Computed values

Crystal	Symmetry	Method	Enthalpy of formation [eV/atom]
Al9Si2O16(BO3)	Cm	r²SCAN	-3.19